Calculated properties

When Al3PdSc3Si2 (space group P-62m) is calculated with r2SCAN, the Al NQCC (absolute value) is 4.93 MHz, the highest Al NQR frequency is 1.43 MHz, the electric field gradient Vzz at Si is -2.49 ×10²¹ V/m² and the quadrupole asymmetry parameter for silicon is 0.00. When FeH4N2O4P (space group Pccn) is calculated with r2SCAN, the m*_DOS (electrons) is 29 mₑ, the conduction band effective density of states Nc at 300 K is 3.8e+21 per cm³, the energy of the next same-spin conduction band above the lowest conduction band is 0.00 eV, the hole effective mass is 1.6 mₑ, the hole density-of-states effective mass is 1.6 mₑ and the effective density of states for holes at T = 300 K is 5.3e+19 per cm³. We ran r2SCAN+U+rVV10 on Cl8Co2KSb (space group R-3) and found that its potassium 3p occupation number per atom is 6.0, its barycentre of the filled part of the K 3p band referenced to the valence band edge Ev is -12.31 eV, its cobalt 3d occupation number per atom is 7.2, its barycentre of the filled part of the Co 3d band referenced to the valence band edge Ev is -3.17 eV, its antimony 5s occupation number per atom is 2.0 and its barycentre of the filled part of the Sb 5s band referenced to the valence band edge Ev is -7.24 eV. We ran r2SCAN+rVV10 on C12H14CdN4O7S (space group Cc) and found that its mass density is 1.94 g/cc. When La2Rh4CuSb3 (space group P-4m2) is calculated with r2SCAN, the La 5d PDOS at EF (states/eV/La atom) is 0.45, the La 4f PDOS at EF (states/eV/La atom) is 0.063, the Rh 4d PDOS at EF (states/eV/Rh atom) is 0.53, the Cu 3d PDOS at EF (states/eV/Cu atom) is 0.12, the Sb 5s PDOS at EF (states/eV/Sb atom) is 0.011 and the Sb 5p PDOS at EF (states/eV/Sb atom) is 0.28. When O12Pu6U (space group R-3) is calculated with r2SCAN, the volume is 15.2 Å³ per atom. We ran HSE06 on Ag2As2EuSr (space group P-3m1) and found that its computed direct gap Eg^dir is 0.13 eV. When In8Sr2Zn (space group P4/mmm) is calculated with r2SCAN, the avg. Bader charge (Sr) is 1.25 e, the avg. Bader charge (Zn) is -0.20 e and the avg. Bader charge (In) is -0.29 e. When Al4AuSc5 (space group P4/mmm) is calculated with r2SCAN, the avg. Bader charge (Sc) is 1.37 e, the avg. Bader charge (Au) is -1.81 e and the avg. Bader charge (Al) is -1.26 e. We ran r2SCAN on LaP3Zn3 (space group P63/mmc) and found that its m*_DOS (electrons) is 1.2 mₑ, its conduction band effective density of states Nc at 300 K is 3.2e+19 per cm³, its CB1–CB2 separation is 0.07 eV, its hole effective mass is 0.53 mₑ, its hole density-of-states effective mass is 0.88 mₑ and its effective density of states for holes at T = 300 K is 2.1e+19 per cm³. We ran r2SCAN+rVV10 on Te4Y2Zr (space group C2/m) and found that its elastic tensor component C46 is 2.8 GPa. When Ag2B3Ir4 (space group Amm2) is calculated with r2SCAN (remark: metallic, and in good metals electrons carry most of the heat), the Pugh's ductility index (B/G) is 2.55, the longitudinal sound velocity vL is 4.74 km/s, the sound velocity vT (shear mode) is 2.41 km/s, the average elastic wave velocity vm is 2.70 km/s, the Debye characteristic temperature is 346 K and the minimum phonon thermal conductivity is 0.99 W m⁻¹ K⁻¹.